First-principles data

crystal, theory, remark, result
amorphous Hf57Y30Al13 oxide, r2SCAN+rVV10, a learned potential made the glass, density 7.478 g/cm³; Young's modulus 129.403 GPa; mean coordination of the cations 6.122; mean bond length 2.143 Å; formation energy -3.715 eV/atom
non-crystalline Ge16Te84, a learned potential, -, density 5.464 g/cm³; number density 27.698 atoms/nm³; mean coordination 2.568
amorphous As35Sb12Te53, r2SCAN+rVV10, a learned potential made the glass, density 5.492 g/cm³; Young's modulus 20.751 GPa; mean coordination 2.600; mean bond length 2.714 Å; formation energy 0.084 eV/atom
a-Nb30Cu20Ni20Ti15Zr15, r²SCAN, a learned potential made the glass, density 7.65 g/cm³